Simulation summary

r2SCAN predicts that the (104) surface of CoCu3Al4 in P4/mmm (ending in CoCu3Al4 over CoCu3Al4) has a surface relaxation Δz of the outer Co atoms (relative to the slab center, outward positive) of -0.12 Å.
r2SCAN gives the (121) surface of Ba3Si2B6O16 in P-1 (ending in O over O and SiB2O5) a surface relaxation Δz of the outer O atoms (relative to the slab center, outward positive) of -0.14 Å.
r2SCAN gives a (1 0 2) slab of CeHf3O8 (cerium hafnium oxide) in No. 2 (outermost layer CeHfO6, subsurface 2 Hf) a surface relaxation Δz of the outer Hf atoms (relative to the slab center, outward positive) of -0.26 Å and a surface relaxation Δz of the outer Ce atoms (relative to the slab center, outward positive) of -0.05 Å.
r2SCAN+rVV10 predicts that a (1 0 0) slab of C12H8Hg2I4N6 in No. 2 (outermost layer I, subsurface H, CH, CH, C, N and Hg) has a surface relaxation Δz of the outer I atoms (relative to the slab center, outward positive) of 0.06 Å.
r2SCAN+rVV10 gives a (1 1 0) slab of GeTe2 (germanium ditelluride) in No. 15 (outermost layer Te, subsurface Te and 2 Ge) a surface relaxation Δz of the outer Te atoms (relative to the slab center, outward positive) of -0.04 Å.
r2SCAN predicts that a (0001) slab of Y2Co7 intermetallic in No. 166 (outermost layer a half layer of Co, subsurface Y) has a surface relaxation Δz of the outer Co atoms (relative to the slab center, outward positive) of -0.38 Å.
r2SCAN predicts that the (001) surface of LaMgRh in Pnma (ending in LaMgRh over Mg) has a surface relaxation Δz of the outer Mg atoms (relative to the slab center, outward positive) of 0.19 Å, a surface relaxation Δz of the outer La atoms (relative to the slab center, outward positive) of -0.04 Å and a surface relaxation Δz of the outer Rh atoms (relative to the slab center, outward positive) of -0.47 Å.
r2SCAN predicts that a (1 1 0) slab of Ca5Au2 intermetallic in No. 15 (outermost layer Ca, subsurface Au) has a surface relaxation Δz of the outer Ca atoms (relative to the slab center, outward positive) of -0.07 Å.
r2SCAN predicts that a (0 4 1) slab of SrMg3Si3 (strontium magnesium silicide) in No. 63 (outermost layer Sr, subsurface Mg) has a surface relaxation Δz of the outer Sr atoms (relative to the slab center, outward positive) of -0.29 Å.
r2SCAN+rVV10 gives a (0 1 0) slab of Sr2BiInSe5 (strontium bismuth indium selenide) in No. 36 (outermost layer Se, subsurface Se) a surface relaxation Δz of the outer Se atoms (relative to the slab center, outward positive) of -0.10 Å.
r2SCAN gives a (0001) slab of ilmenite-type magnesium metastannate in No. 148 (outermost layer Mg, subsurface 3 O) a surface relaxation Δz of the outer Mg atoms (relative to the slab center, outward positive) of -0.55 Å.
r2SCAN predicts that the (001) surface of CaGa in Cmcm (ending in CaGa over CaGa) has a surface relaxation Δz of the outer Ca atoms (relative to the slab center, outward positive) of 0.08 Å and a surface relaxation Δz of the outer Ga atoms (relative to the slab center, outward positive) of -0.07 Å.
r2SCAN predicts that a (10-11) slab of Mn4Co3 intermetallic in No. 148 (outermost layer a half layer of Mn, subsurface Mn and Co) has a surface relaxation Δz of the outer Mn atoms (relative to the slab center, outward positive) of 0.22 Å.
r2SCAN+rVV10 gives the (10-10) surface of trigonal Se in P3121 (ending in Se over Se and Se) a surface relaxation Δz of the outer Se atoms (relative to the slab center, outward positive) of -0.01 Å.
r2SCAN predicts that the (10-10) surface of BaPt3Au2 in P6/mmm (ending in half a plane of BaPt over Au) has a surface relaxation Δz of the outer Ba atoms (relative to the slab center, outward positive) of -0.26 Å and a surface relaxation Δz of the outer Pt atoms (relative to the slab center, outward positive) of -0.25 Å.
r2SCAN gives a (1 0 0) slab of PrCrB4 (praseodymium chromium boride) in No. 55 (outermost layer B, subsurface B and PrCrB) a surface relaxation Δz of the outer B atoms (relative to the slab center, outward positive) of -0.41 Å.
r2SCAN gives a (1 0 -1) slab of Zn2(BO3)(OH) in No. 4 (outermost layer OH, subsurface Zn) a surface relaxation Δz of the outer H atoms (relative to the slab center, outward positive) of -0.07 Å and a surface relaxation Δz of the outer O atoms (relative to the slab center, outward positive) of -0.97 Å.
r2SCAN gives the (100) surface of Sr2W2N5 in C2/m (ending in N over W) a surface relaxation Δz of the outer N atoms (relative to the slab center, outward positive) of 0.09 Å.
r2SCAN predicts that a (0 1 0) slab of AgMoO2(PO4) in No. 14 (outermost layer Ag, subsurface O and AgO) has a surface relaxation Δz of the outer Ag atoms (relative to the slab center, outward positive) of -0.84 Å.
r2SCAN gives a (0 0 1) slab of La3Ag2In4 intermetallic in No. 12 (outermost layer In, subsurface La) a surface relaxation Δz of the outer In atoms (relative to the slab center, outward positive) of 0.01 Å.
r2SCAN gives a (0 0 1) slab of Zr2Cr3Mn intermetallic in No. 12 (outermost layer a half layer of Mn, subsurface Zr) a surface relaxation Δz of the outer Mn atoms (relative to the slab center, outward positive) of -0.03 Å.
r2SCAN predicts that a (10-10) slab of DyCuGe (dysprosium copper germanide) in No. 186 (outermost layer CuGe, subsurface 2 Dy) has a surface relaxation Δz of the outer Cu atoms (relative to the slab center, outward positive) of -0.14 Å and a surface relaxation Δz of the outer Ge atoms (relative to the slab center, outward positive) of -0.06 Å.
r2SCAN predicts that a (1 1 -1) slab of FeSiB in No. 12 (outermost layer Si, subsurface B) has a surface relaxation Δz of the outer Si atoms (relative to the slab center, outward positive) of 0.00 Å.
r2SCAN predicts that a (0 1 0) slab of Ca5Ga6O14 (calcium gallium oxide) in No. 36 (outermost layer 2 O (out of CaO2), subsurface O, a half layer of Ga, Ca (out of CaO2) and 2 O) has a surface relaxation Δz of the outer O atoms (relative to the slab center, outward positive) of -0.32 Å.
r2SCAN gives a (10-10) slab of LiHg3 intermetallic in No. 194 (outermost layer LiHg, subsurface 2 Hg) a surface relaxation Δz of the outer Li atoms (relative to the slab center, outward positive) of -0.33 Å and a surface relaxation Δz of the outer Hg atoms (relative to the slab center, outward positive) of -0.03 Å.
r2SCAN+rVV10 predicts that a (0 1 0) slab of RbAg3Te2 (rubidium silver telluride) in No. 12 (outermost layer RbAg3Te2, subsurface RbAg3Te2) has a surface relaxation Δz of the outer Rb atoms (relative to the slab center, outward positive) of 0.03 Å.
r2SCAN predicts that a (10-11) slab of Au2InGa2 intermetallic in No. 194 (outermost layer Ga, subsurface InGa) has a surface relaxation Δz of the outer Ga atoms (relative to the slab center, outward positive) of -0.25 Å.
r2SCAN+rVV10 gives a (1 3 1) slab of La6AsTe3S2 in No. 12 (outermost layer 3 La, subsurface AsTe3S2) a surface relaxation Δz of the outer La atoms (relative to the slab center, outward positive) of -0.22 Å.
r2SCAN+rVV10 predicts that the (100) surface of Tl2Te3 in C2/c (ending in half a plane of Te over Tl) has a surface relaxation Δz of the outer Te atoms (relative to the slab center, outward positive) of -0.28 Å.
r2SCAN gives a (3 1 1) slab of Ta2O5 (tantala) in No. 12 (outermost layer a half layer of O, subsurface Ta, a half layer of O and O) a surface relaxation Δz of the outer O atoms (relative to the slab center, outward positive) of 0.20 Å.
r2SCAN gives the (110) surface of Y2ScMgO in P4/mmm (ending in half a plane of Y over ScMgO) a surface relaxation Δz of the outer Y atoms (relative to the slab center, outward positive) of 0.02 Å.
r2SCAN predicts that the (100) surface of Pt8Al21 in I41/a (ending in half a plane of Al over Al and Al) has a surface relaxation Δz of the outer Al atoms (relative to the slab center, outward positive) of -0.40 Å.